Computed values

At the HSE06+D3(BJ) level, W replacing Hf near the interface of amorphous HfO$_{2}$ on a single WS$_{2}$ layer (2.8 Å into the amorphous HfO2 from interface 1, at a site bonded to 6 O, Fermi level at the VBM of monolayer WS2, against bcc W and hcp Hf) (remark: one site in one model; not converged with the cell's size; a hybrid's energy for a metal is a doubtful reference; not checked against measurements) shows a formation energy (charge +2) of 1.84 eV, a formation energy (charge +1) of 3.80 eV and a formation energy (charge 0) of 6.76 eV.